Simulation summary

Q: What does DFT (r2SCAN) give for triclinic intermetallic Cr₄Al₁₁ (10-1) in P-1, no. 2 (outermost layer Al, subsurface Al and CrAl₃)?
A: The moment within spheres of topmost atoms (Cr) is 3.11 μB.